{"formula": "Si(100)-(2×1), with one H on each dimer atom", "case": "reaction Si-H* + SiMe3(NC4H8) → Si-SiMe3* + pyrrolidine (ligand exchange on a hydrogen-ended surface), 1.18 nm² cell", "xc": "ωB97M-V//r2SCAN+rVV10", "remark": "not checked against measurements", "precursor-state adsorption energy before reaction (negative = bound) [eV]": -0.62, "E_rxn (separated products vs. separated reactants) [eV]": 0.16, "reaction energy ΔE, separated reactants → adsorbed products (before desorption) [eV]": -0.27, "E_des (product) [eV]": 0.44}